{"formula": "the second intermediate in the aqueous cleavage of the Mo-O bond of MoO2(OH)-OMoO2OH (a cluster model of MoO3) by H3PO4", "case": "2 further explicit waters, etchant at 1 mol/L, a path on which the metal first binds the new group; at this point: with the bond whole and a new group other than water on the metal", "xc": "ωB97M-V/SMD//B3LYP-D4", "Wiberg bond index (WBI) for the Mo-O bond to the departing group": 0.37, "IAO partial charge of the central Mo [e]": 1.90, "partial charge on the leaving oxygen from intrinsic atomic orbital analysis [e]": -0.80}